DFT results

With rev-vdW-DF2, we obtain for dissociation of adsorbed SiCl₂F into adsorbed SiClF and an adsorbed Cl atom on Si-terminated PtSi(011) (axes b < a < c) a Si-Cl distance in the transition state (breaking bond) of 2.68 Å, a magnitude of the transition state's imaginary frequency (rigid slab) of 106 cm-1, a net Bader charge on the adsorbate in the transition state of -0.26 e and a zero-point correction to the forward barrier of -0.03 eV.
Calculations on monoclinic (P21/c) Hf0.5Zr0.5O2 with Sr on 3.12% of the cation sites and compensating vacancies on 1.56% of the O sites (clamped to the polar phase's (111) plane at +3% biaxial strain, in its own lowest orientation, one quasi-random Zr16Hf15SrO63 cell) with r2SCAN+rVV10 (remark: not checked against measurements) yield a mean static permittivity (at fixed strain) of 19.9, a static permittivity normal to the film (at fixed strain, with its long axis at about 55° to the film's normal, its twofold axis at about 55° to the film's normal and the normal within its obtuse angle) of 20.5, a mean optical permittivity of 4.80, a lowest principal static permittivity (at fixed strain) of 16.5, a middle principal static permittivity (at fixed strain) of 20.9 and a highest principal static permittivity (at fixed strain) of 22.3.
Calculations on the elementary step COOH* + * → CO₂* + H* on Co(0001) with optB88-vdW//rev-vdW-DF2 (remark: the same calculation in rev-vdW-DF2 missed its lab check) yield an activation barrier from the adsorbed reactant of 1.02 eV.
With HSE06 on r2SCAN geometries, we obtain for a Zn atom (bonded to 5 O; to 6 O without the defect; 3.79 Å from the defect) at an O vacancy (charge +2; the missing O was bonded to 2 Ga and 1 Zn; nearest metals Zn at 1.6 Å, Ga at 2.3 Å, Ga at 2.3 Å, Ga at 2.6 Å and Ga at 3.2 Å) in InGaZnO₄ with an amorphous structure (remark: such values missed their lab check; a learned potential made the glass; the sign means little, as η is near 1) a quadrupole coupling C_Q of ⁶⁷Zn of -18.0 MHz.
Calculations on a reconstructed, initially clean β-Ga₂O₃(010) slab with 2 Cl substituted for each of 7.3 O atoms per nm² (surface unit cell of 1.37 nm²) with r2SCAN+rVV10 (remark: a rebuilt layer, which a real surface needn't reach) yield a shift of the vacuum level from the unmodified surface (against the potential deep in the slab) of 0.56 eV.
With PBEsol ΔSCF on r2SCAN+rVV10 geometries, we obtain for a Si atom (in Br3Si; bonded to 3 Br, and to 3 O and Al of the surface) of reacted SiBr4 (split into Br3Si (on Al and O) and Br (on Al)) on bare α-Al2O3(0001) (coverage 0.73 per nm²) (remark: its lab check passed, but had no case like this; other products may be lower) a core-level Si 2p3/2 binding energy (from the vacuum level of the adsorbate-free surface, calibrated to one measured line) of 108.51 eV.
With rev-vdW-DF2, we obtain for cyclo[CH2CH2CH2CHCHCH] adsorbed on Ni(111) a net Bader charge on the adsorbate of -0.18 e, a work function change on adsorption (one adsorbate per 0.85 nm²) of -1.16 eV and a highest harmonic wavenumber of the adsorbate of 2981 cm-1.
With transition-state theory on r2SCAN+rVV10, we obtain for an isolated Ru adatom on Cu(111) whose top layer contains Al at a fraction of 1/4 (remark: not checked against measurements; functionals disagree on its spin; the added element's arrangement is assumed) a rate per path of hopping in the easiest direction (25 °C) of 2.9e+10 s⁻¹ and a rate per path of hopping in the easiest direction (100 °C) of 6.9e+10 s⁻¹.
With RPBE//rev-vdW-DF2, we obtain for the elementary step CH₂CO* + * → CH₂C* + O* on Ir(211) (remark: not checked against measurements) a reaction energy (each species adsorbed separately) of -0.34 eV.
With transition-state theory on r2SCAN-D4//PBE0-D3(BJ), we obtain for the gas-phase reaction SiMe3Cl + NH3 → SiMe2Cl(NH2) + CH4 (remark: not checked against measurements; the barrier from the reactants' complex may be much higher) a log10 of the rate per molecule in s⁻¹ under 100 Pa of the co-reactant (200 °C) of -21.0, a log10 of the rate per molecule in s⁻¹ under 100 Pa of the co-reactant (300 °C) of -16.9 and a log10 of the rate per molecule in s⁻¹ under 100 Pa of the co-reactant (400 °C) of -14.0.
Calculations on rocksalt-structured GaN with substitutional Zr (18.8% of cation sites) and charge-compensating cation vacancies (6.25% of cation sites) (zero stress, one Ga₃₆Zr₉N₄₈ special quasirandom structure (SQS)) with GGA-PBEsol (remark: the same calculation in r2SCAN+rVV10 missed its lab check) yield an energy relative to the wurtzite phase of 404.4 meV per formula unit.
With B2GP-PLYP-D3(BJ)//ωB97X-D3(BJ), we obtain for gaseous SeOBr2 (name: dibromooxoselenium) (remark: not checked against measurements) a vertical ionization energy of 10.74 eV, an adiabatic ionization energy of 10.59 eV, a vertical electron affinity of 1.32 eV, an adiabatic electron affinity of 2.92 eV and an anion vertical detachment energy of 4.20 eV.
Calculations on a Ti substitutional in diamond cubic Si (Fd-3m) (total magnetic moment 0 μB for q = 0 and 1 μB for q = -1) with r²SCAN (remark: one charge would lose its carrier to a band; such barriers missed their lab check, and real ones can be far lower) yield a classical capture barrier from the configuration-coordinate curves (electron capture at charge 0) of 0.03 eV and a Marcus capture barrier (electron capture at charge 0) of 0.03 eV.
Calculations on the clean InP(110) surface after uptake of 10.9 Cl atoms/nm² (surface unit cell of 1.47 nm²) with r2SCAN+rVV10 (remark: a rebuilt layer, which a real surface needn't reach) yield a mean Bader charge before the modification (lifted surface P bonded to 2 Cl of the added atoms) of -0.82 e and a mean Bader charge after the modification (lifted surface P bonded to 2 Cl of the added atoms) of 1.03 e.
Calculations on tricarbonyl(trimethylenemethane)ruthenium adsorbed on a full inhibitor layer of butyltrihydroxysilane (bound by Si(nBu)(OH)3 → SiC4H11O3* + ½ H2; 5.6 per nm²), less one molecule per cell, on clean TiN(100) (1.78 nm² surface unit cell) with transition-state theory on rev-vdW-DF2//r2SCAN+rVV10 (remark: not checked against measurements; with estimated vibrations) yield a log10 of the rate constant of molecular desorption in s⁻¹ (150 °C) of 12.3.
With optB88-vdW//rev-vdW-DF2, we obtain for cyclo[C(CHCH)CH(O)CHCHCHCH]_ads → cyclo[C(CHC)CH(O)CHCHCHCH]_ads + H_ads at the ruthenium (10-11) surface (remark: the same calculation in rev-vdW-DF2 missed its lab check) an activation barrier from the adsorbed reactant of 0.49 eV.